{"compound": "orthorhombic ordered TiP0.25Sb0.625As0.125", "space_group": "Fmm2", "method": "r2SCAN", "density of states N(E) averaged over approximately EF ± 0.4 eV [states/eV per atom]": 0.689}